Compound	System	Theory	Result
transition state of the gas-phase protolysis Ti(N(CH3)2)4 + (CH3)3CNH2 → Ti((CH3)3CNH)(N(CH3)2)3 + HN(CH3)2	via the spin-singlet route	ωB97X-D3(BJ)	imaginary frequency ν‡ (absolute value) 1232 cm-1; Ti···H separation in the additional bonding contact between the reactants 2.17 angstrom; Mayer bond order (MBO) of the additional Ti–H bond linking the reactants 0.12; Hirshfeld charge of the first reactant fragment 0.03 e
the transition state of the gas-phase ligand exchange HfH3(CH3O) + SiH4 → HfH4 + SiH3OCH3	singlet path	ωB97X-D3(BJ)	imaginary frequency ν‡ (absolute value) 284 cm-1; Hf···Si separation in the additional bonding contact between the reactants 3.08 angstrom; Mayer bond order (MBO) of the additional Hf–Si bond linking the reactants 0.20; Hirshfeld charge of the first reactant fragment 0.08 e
Nb(OH)F4 + H2O → Nb(OH)2F3 + HF protolysis transition state in the gas phase	via the spin-singlet route	ωB97X-D3(BJ)	imaginary frequency ν‡ (absolute value) 154 cm-1; Hirshfeld charge of the first reactant fragment -0.01 e
transition state of the gas-phase protolysis InCp + HCl → InCl + CpH	via the spin-singlet route	ωB97X-D3(BJ)	imaginary frequency ν‡ (absolute value) 281 cm-1; Hirshfeld charge of the first reactant fragment 0.06 e
SiH3N(CH3)2 + CH3C(O)OH → SiH3OC(CH3)(O) + HN(CH3)2 protolysis transition state in the gas phase	via the spin-singlet route	ωB97X-D3(BJ)	imaginary frequency ν‡ (absolute value) 790 cm-1; Hirshfeld charge of the first reactant fragment 0.19 e
Si(OCH3)3(OH) + H2O → Si(OCH3)2(OH)2 + CH3OH protolysis transition state in the gas phase	via the spin-singlet route	ωB97X-D3(BJ)	imaginary frequency ν‡ (absolute value) 809 cm-1; Hirshfeld charge of the first reactant fragment -0.01 e
transition state of the gas-phase ligand exchange Sb(N(CH3)2)3 + Si2H6 → SbH(N(CH3)2)2 + CH3N(CH3)SiH2SiH3	via the spin-singlet route	ωB97X-D3(BJ)	imaginary frequency ν‡ (absolute value) 64 cm-1; Sb···Si separation in the additional bonding contact between the reactants 3.11 angstrom; Mayer bond order (MBO) of the additional Sb–Si bond linking the reactants 0.12; Hirshfeld charge of the first reactant fragment 0.25 e
Zr-O acid hydrolysis TS with H3O⁺ in water, Zr(OH)3-OZr(OH)3 cluster model of ZrO2	3 further explicit waters, etchant at 1 mol/L, hydrolysis; at this point: Zr-O breaks	B3LYP-D4/C-PCM	imaginary frequency (absolute value) 58 cm-1